[DFT (PBE)] BeSiO3 (space group R-3c): formation energy = -2.48 eV per atom
[HSEsol] RbLuHfO₄ (space group Pbcm, No. 57): formation energy = -3.23 eV per atom
[r²SCAN+rVV10] Li₃CrCl₆ (space group C2/m, No. 12): formation energy = -1.88 eV per atom
[HSE06+D3] Mg₃BiSb (space group P3m1, No. 156): formation energy = -0.40 eV per atom
[DFT (PBE)] PdRuF₈ (space group Imm2, No. 44): formation energy = -1.46 eV per atom
[DFT (r2SCAN)] Pa₂InGe₂ (space group P4/mbm, No. 127), treated as non-magnetic: formation energy = -0.34 eV per atom
[DFT (r2SCAN)] YPtGe (space group P-6m2): formation energy = -1.19 eV per atom
[DFT (PBE)] Ta3Ni2RuSi3 (space group Amm2): formation energy = -0.61 eV per atom